LDA gives In$_4$Ga$_4$SSe$_7$ (P3m1) a calculated smallest direct gap of 0.438 eV.

r2SCAN predicts that In2NAs (R3m) has a lowest optical phonon at the zone centre (negative if imaginary) of 54.41 cm⁻¹.

LDA gives Pt$_4$GeSi$_3$ (Pm) (uniaxial [100] strain of -2%) a density of states within about 0.2 eV of the Fermi level of 0.234 states/eV per atom, an energy relative to the unstrained cell of 3.349 meV/atom and a uniaxial stress, positive in tension of -3.606 GPa.

PET-OMAD-S+D3(BJ) (machine-learned potential) gives Ga$_3$Al$_4$As$_7$ (R3m) (R3m ordered phase, 29% dissimilar pairs) a shear modulus (Hill average) of 36.84 GPa, a Young's modulus (Hill average) of 94.21 GPa, an elastic constant C11 of 128.7 GPa, an elastic constant C12 of 46.76 GPa, an elastic constant C13 of 37.69 GPa and an elastic constant C33 of 136.9 GPa.

PBE+U gives CaLaFe$_3$O$_7$ (Cmm2) a lattice constant a of 11.31 Å, a lattice constant b of 11.57 Å and a lattice constant c of 5.371 Å.

MACE-MPA-0 (machine-learned potential) predicts that VAlO$_3$ (R$\bar{3}$) has a volume of 9.6 Å³ per atom.

PBEsol predicts that MgHgTe$_2$ (P4/mmm) has a bulk modulus of 55 GPa.

PBE predicts that β-manganese dioxide (P4$_2$/mnm) (remark: not the ground state) has a formation energy of -1.73 eV per atom. Experimentally, it has a formation enthalpy of -124.2 kcal/mol (pyrolusite, 298 K).

PBEsol gives Ga5AlAs3Sb3 (R3) a volume of 25.7 Å³ per atom.

MEAM (force field) gives MnFeCo (I4mm) (uniaxial [110] strain of -2%) an energy relative to the unstrained cell of 1.418 meV/atom and a uniaxial stress, positive in tension of -1.840 GPa.

PBEsol gives Al3Ni2 (R-3m) (+1% biaxial strain in the (11-20) plane) a calculated band gap of 0.00 eV.

RPBE gives fluorite CdF2 (Fm-3m) a lowest optical phonon at the zone centre (negative if imaginary) of 172.7 cm⁻¹.

LDA gives δ2-molybdenum mononitride (remark: doubtful: it includes the strain energy of another functional's geometry) a formation energy of -1.05 eV per atom. As measured, MoN (phase not stated) has a formation enthalpy of -17 kcal/mol.

LAK predicts that NbV (Cmmm) ((010)-plane biaxial strain: +2.4%) has a volume of 16.8 Å³ per atom.

PBEsol gives TaNbMo$_2$P$_4$ (Pmm2) (remark: doubtful: it includes the strain energy of another functional's geometry) a formation energy of -0.89 eV per atom.

PBEsol predicts that Ni$_3$Cd$_3$Te$_4$ (Pm) ((010)-plane biaxial strain: -1.6%) has a density of states within about 0.2 eV of the Fermi level of 0.482 states/eV per atom, an energy relative to the unstrained cell of 2.900 meV/atom and a mean in-plane stress, positive in tension of -1.338 GPa.

r²SCAN+rVV10 predicts that PdPtS$_2$ (R3m) has a volume of 17.6 Å³ per atom.

SevenNet-0 (machine-learned potential) predicts that Ba$_2$HfPbO$_6$ (P4/mmm) has a formation energy of -2.57 eV per atom.

SevenNet-0 (machine-learned potential) gives Mo$_4$N$_3$ (I4/mmm) a volume of 11.3 Å³ per atom.

PBE gives Zr$_3$TiSe$_8$ (Pmm2) a calculated band gap of 0.23 eV.

GW (G₀W₀@PBEsol) predicts that BaAl$_2$HfO$_6$ (P4/mmm) has a calculated band gap of 3.60 eV.

PBEsol gives barium tetrafluorostannate (P2$_1$) an electron effective mass of 0.96 electron masses.

PET-OMat-S+D3(BJ) (machine-learned potential) predicts that Zn$_3$HgS$_3$Se (Pm) has a volume of 21.7 Å³ per atom.

MACE-MPA-0 (machine-learned potential) predicts that InGaAl2O6 (R3) (-3% (10-10) biaxial strain, out-of-plane dimension fixed) has an energy relative to the unstrained cell of 27.27 meV/atom and a mean in-plane stress, positive in tension of -15.61 GPa.